{"formula": "TiIrGe", "sg": "Pnma", "case": "NSP calculation", "xc": "r²SCAN", "density [g/cm³]": 11.37, "cohesive energy [eV/atom]": 6.01, "states at Fermi level [per eV per atom]": 0.773}